Calculated properties

At the r²SCAN+U level, Li2NiMn2O6 (space group Cmce) shows a first-order pressure coefficient of the electronic gap of 18.9 meV/GPa, a computed change in band gap per unit volumetric strain of -1.92 eV, a computed a_V (lowest direct gap) of -1.28 eV, a slope of ln(magnetic moment) vs. ln(volume) of 0.32 and a K of 101 GPa. According to r²SCAN+rVV10, monoclinic LaGaTe2 (space group P2_1/m) has a first-order pressure coefficient of the electronic gap of -27.7 meV/GPa, a computed change in band gap per unit volumetric strain of 1.39 eV, a computed a_V (lowest direct gap) of 1.30 eV and a K of 50.2 GPa.